Simulation summary

According to DFT-r2SCAN, MnCo4Ge6 (I-42m, No. 121) has a density of electronic states at εF of 0.28 per eV per atom.

According to DFT-r2SCAN, ScZrN (P-6m2, No. 187) has a density of electronic states at εF of 0.31 per eV per atom.

At the DFT-r2SCAN level, ScRh3B4 (P63/m, No. 176) shows a density of electronic states at εF of 0.12 per eV per atom.

According to DFT-r2SCAN, TbCuGe (P63mc, No. 186) has a density of electronic states at εF of 0.22 per eV per atom.

According to DFT-r2SCAN, CaLa3Ir8 (R3m) has a density of electronic states at εF of 0.82 per eV per atom.

According to DFT-r2SCAN, BaCo2Ge2 (Fddd, No. 70) has a density of electronic states at εF of 0.47 per eV per atom.

According to DFT-r2SCAN, Ca2NiSn3 (Fmmm) has a density of electronic states at εF of 0.45 per eV per atom.

At the r2SCAN+rVV10 level, Rb3U3VS8 (R-3m, No. 166) shows a density of electronic states at εF of 0.24 per eV per atom.

At the DFT-r2SCAN level, Co2Ni3Pt3 (Pmmm, No. 47) shows a density of electronic states at εF of 0.83 per eV per atom.

At the DFT-r2SCAN level, Sc3InS (Pnma) shows a density of electronic states at εF of 0.62 per eV per atom.

According to r2SCAN+rVV10, NiV2Te5 (Cmcm) has a density of electronic states at εF of 0.68 per eV per atom.

At the DFT-r2SCAN level, Ni6GaSi (P4/mmm, No. 123) shows a density of electronic states at εF of 0.63 per eV per atom.

At the DFT-r2SCAN level, Y3Pd3Ga2 (Cmcm, No. 63) shows a density of electronic states at εF of 0.73 per eV per atom.

At the DFT-r2SCAN level, Sc2GaGe2 (P4/mbm, No. 127) shows a density of electronic states at εF of 0.46 per eV per atom.

According to DFT-r2SCAN, CrMnB3 (Cmcm, No. 63) has a density of electronic states at εF of 0.34 per eV per atom.

At the DFT-r2SCAN level, Y5Ni2Pt (I4/mcm, No. 140) shows a density of electronic states at εF of 1.00 per eV per atom.

According to DFT-r2SCAN, PdAuSe4 (P2/m) has a density of electronic states at εF of 0.43 per eV per atom.

At the DFT-r2SCAN level, Cr2IrB2 (Cmcm, No. 63) shows a density of electronic states at εF of 0.38 per eV per atom.

At the DFT-r2SCAN level, TiW (Pmma, No. 51) shows a density of electronic states at εF of 1.09 per eV per atom.

At the DFT-r2SCAN level, MgHfNb2N4 (P2/m, No. 10) shows a density of electronic states at εF of 0.34 per eV per atom.

At the DFT-r2SCAN level, Ti2Ir5Si (Pbam, No. 55) shows a density of electronic states at εF of 0.27 per eV per atom.

According to DFT-r2SCAN, Cu2HgMnS4 (I-42m, No. 121) has a density of electronic states at εF of 0.35 per eV per atom.

According to DFT-r2SCAN, NbW2Fe9 (R-3m) has a density of electronic states at εF of 0.87 per eV per atom.

At the DFT-r2SCAN level, Hf3Pd2N (Cmmm, No. 65) shows a density of electronic states at εF of 0.64 per eV per atom.

At the DFT-r2SCAN level, TaMoFe4 (F-43m, No. 216) shows a density of electronic states at εF of 0.55 per eV per atom.

According to DFT-r2SCAN, Ta3Ga7 (C2/m, No. 12) has a density of electronic states at εF of 0.31 per eV per atom.

According to DFT-r2SCAN, ScZr2Pd2 (P4/mbm, No. 127) has a density of electronic states at εF of 0.90 per eV per atom.

According to DFT-r2SCAN, Ba2Cu3Si5 (Ibam) has a density of electronic states at εF of 0.20 per eV per atom.

At the DFT-r2SCAN level, BaNi2As4 (Fddd, No. 70) shows a density of electronic states at εF of 0.44 per eV per atom.

At the DFT-r2SCAN level, AgGaAl4 (P2/c, No. 13) shows a density of electronic states at εF of 0.34 per eV per atom.

At the DFT-r2SCAN level, ScTaAl4 (F-43m, No. 216) shows a density of electronic states at εF of 0.10 per eV per atom.

At the DFT-r2SCAN level, Ca3MgNi (C2/m, No. 12) shows a density of electronic states at εF of 0.83 per eV per atom.